At the learned potential, on a structure that it relaxed and DFT didn't level, the (111) surface of Fe3Te4 [Fd-3m] (slab: large) shows a MLIP adsorption energy of H (MLIP-relaxed structure, no DFT relaxation) of 0.27 eV. According to learned potential, on a structure that it relaxed and DFT didn't, the (11-20) surface of IrPd8Au3Sb12 [P-31m] has a MLIP adsorption energy of H (MLIP-relaxed structure, no DFT relaxation) of -0.21 eV, a MLIP adsorption energy of S (MLIP-relaxed structure, no DFT relaxation) of -0.31 eV and an adsorption energy of H relative to that of S from a machine-learned potential, on a structure relaxed with that potential rather than DFT of 0.11 eV. According to learned potential, on a structure that it relaxed and DFT didn't, the (100) facet of LiHf$_{2}$S$_{4}$ [Fd-3m] has a MLIP adsorption energy of H (MLIP-relaxed structure, no DFT relaxation) of 0.29 eV, a MLIP adsorption energy of S (MLIP-relaxed structure, no DFT relaxation) of 0.72 eV and an adsorption energy of H relative to that of S from a machine-learned potential, on a structure relaxed with that potential rather than DFT of -0.43 eV. According to learned potential, on a structure that it relaxed and DFT didn't, the (01-18) surface of Ti3TaN4 [R-3m] (slab: large) has a MLIP adsorption energy of H (MLIP-relaxed structure, no DFT relaxation) of -0.35 eV and an adsorption energy of H relative to that of N from a machine-learned potential, on a structure relaxed with that potential rather than DFT of -0.92 eV. At the learned potential, on a structure that it relaxed and DFT didn't level, the (103) surface plane of TmNi2Ge2 [I4/mmm] shows a MLIP adsorption energy of H (MLIP-relaxed structure, no DFT relaxation) of -0.03 eV, a MLIP adsorption energy of S (MLIP-relaxed structure, no DFT relaxation) of -1.88 eV and an adsorption energy of H relative to that of S from a machine-learned potential, on a structure relaxed with that potential rather than DFT of 1.85 eV. At the learned potential, on a structure that it relaxed and DFT didn't level, the (10-10) surface of Ir2SnTe [P-6m2] (slab: large) shows a MLIP adsorption energy of H (MLIP-relaxed structure, no DFT relaxation) of -0.63 eV, a MLIP adsorption energy of O (MLIP-relaxed structure, no DFT relaxation) of 1.51 eV and an adsorption energy of H relative to that of O from a machine-learned potential, on a structure relaxed with that potential rather than DFT of -2.15 eV. According to learned potential, on a structure that it relaxed and DFT didn't, the (0001) facet of Hf$_{4}$Ge$_{2}$N$_{3}$ [P-3m1] (slab: large) has a MLIP adsorption energy of H (MLIP-relaxed structure, no DFT relaxation) of -0.12 eV, an OH adsorption energy E$_{ads}$ by machine-learned force field (MLFF-optimised geometry, not re-optimised with DFT) of -0.01 eV and a H adsorption energy minus OH adsorption energy from a machine-learned potential (geometry optimised with that potential, not DFT) of -0.12 eV. According to learned potential, on a structure that it relaxed and DFT didn't, the (10-1) facet of TaMoS$_{3}$ [P2$_{1}$/m] (slab: large) has a MLIP adsorption energy of H (MLIP-relaxed structure, no DFT relaxation) of 0.12 eV, a MLIP adsorption energy of N (MLIP-relaxed structure, no DFT relaxation) of 2.91 eV and an adsorption energy of H relative to that of N from a machine-learned potential, on a structure relaxed with that potential rather than DFT of -2.79 eV. At the learned potential, on a structure that it relaxed and DFT didn't level, the (001) facet of Nb$_{2}$VS$_{4}$ [P2$_{1}$/m] (slab: large) shows a MLIP adsorption energy of H (MLIP-relaxed structure, no DFT relaxation) of -0.94 eV, a MLIP adsorption energy of N (MLIP-relaxed structure, no DFT relaxation) of -1.53 eV and an adsorption energy of H relative to that of N from a machine-learned potential, on a structure relaxed with that potential rather than DFT of 0.60 eV. According to learned potential, on a structure that it relaxed and DFT didn't, the (001) facet of Ca$_{2}$MgPd$_{2}$ [Immm] has a MLIP adsorption energy of H (MLIP-relaxed structure, no DFT relaxation) of -0.24 eV, a CO adsorption energy E$_{ads}$ by machine-learned force field (MLFF-optimised geometry, not re-optimised with DFT) of -0.47 eV and a H adsorption energy minus CO adsorption energy from a machine-learned potential (geometry optimised with that potential, not DFT) of 0.22 eV. At the learned potential, on a structure that it relaxed and DFT didn't level, the (101) facet of Ni$_{3}$GaSi$_{5}$ [Imm2] shows a MLIP adsorption energy of H (MLIP-relaxed structure, no DFT relaxation) of -0.12 eV, a CO adsorption energy E$_{ads}$ by machine-learned force field (MLFF-optimised geometry, not re-optimised with DFT) of -0.10 eV and a H adsorption energy minus CO adsorption energy from a machine-learned potential (geometry optimised with that potential, not DFT) of -0.02 eV. At the learned potential, on a structure that it relaxed and DFT didn't level, the (101) facet of YCoC [P4$_{2}$/mmc] shows a MLIP adsorption energy of H (MLIP-relaxed structure, no DFT relaxation) of -0.65 eV.